First-principles data

compound, symmetry, theory, density of states within about 0.2 eV of the Fermi level [states/eV per atom]
trigonal SSe3TaW, "P3m1, #156", HSE12s, 0.390